First-principles data

DFT (LDA) run on CdZn₂S₃ [R3], phosphorus atom occupying a sulfur lattice site (site 4 of 4), on 1 of 12 sublattice sites (remark: doubtful) finished: total magnetization of the cell = 0.472 μB, largest local magnetic moment (spin contribution) = 0.208 μB